{"compound": "SrMg2As2(0001) grown on Cu2CdSnTe4(101)", "method": "r2SCAN+rVV10", "separation work [J/m2]": 0.695, "shortest nearest-neighbour distance across the interface [angstrom]": 2.69, "interfacial dipole energy [eV]": -1.17}
{"compound": "HgIn(11-20) grown on Ti2InN(0001), fit 3", "method": "r2SCAN+rVV10", "separation work [J/m2]": 3.24, "shortest nearest-neighbour distance across the interface [angstrom]": 2.85, "interfacial contact potential [eV]": -0.847}
{"compound": "P4mm BaTiO3(100) on P42/mnm GeO2(100)", "method": "r2SCAN+rVV10", "separation work [J/m2]": 1.18, "shortest nearest-neighbour distance across the interface [angstrom]": 1.81, "interfacial dipole energy [eV]": -1.30}
{"compound": "trigonal La2O3(0001) grown on Mg2Si(111)", "method": "r2SCAN+rVV10", "separation work [J/m2]": 0.906, "shortest nearest-neighbour distance across the interface [angstrom]": 2.02, "interfacial dipole energy [eV]": -0.399}
{"compound": "PtCoO2(01-12) grown on Sm(0001)", "method": "r2SCAN+rVV10", "separation work [J/m2]": 4.07, "shortest nearest-neighbour distance across the interface [angstrom]": 2.16, "interfacial contact potential [eV]": 1.63}
{"compound": "MoO3(100) grown on MgO2H2(0001)", "method": "r2SCAN+rVV10", "separation work [J/m2]": 0.313, "shortest nearest-neighbour distance across the interface [angstrom]": 2.18, "interfacial dipole energy [eV]": 2.53}
{"compound": "NbP(103) grown on PtGe2(110)", "method": "r2SCAN+rVV10", "separation work [J/m2]": 1.69, "shortest nearest-neighbour distance across the interface [angstrom]": 2.34, "interfacial contact potential [eV]": 0.614}
{"compound": "R-3m B6O(10-11) on Fddd RuGa2(111)", "method": "r2SCAN+rVV10", "separation work [J/m2]": 2.80, "shortest nearest-neighbour distance across the interface [angstrom]": 2.02, "interfacial dipole energy [eV]": 0.846}
{"compound": "MgI2(0001) grown on RbTbS2(0001)", "method": "r2SCAN+rVV10", "separation work [J/m2]": 0.155, "shortest nearest-neighbour distance across the interface [angstrom]": 3.84, "interfacial dipole energy [eV]": 0.551}
{"compound": "Pm-3m YZn(111) on P-3m1 SnS2(0001)", "method": "r2SCAN+rVV10", "remark": "this method failed a lab check: work of separation", "separation work [J/m2]": 4.27}
{"compound": "RuAl(110) grown on Rb2O(110), fit 4", "method": "r2SCAN+rVV10", "remark": "this method failed a lab check: work of separation", "separation work [J/m2]": 1.18}
{"compound": "tetragonal YSi2(001) grown on MnSb(10-10)", "method": "r2SCAN+rVV10", "separation work [J/m2]": 1.53, "shortest nearest-neighbour distance across the interface [angstrom]": 2.37, "interfacial contact potential [eV]": -0.193}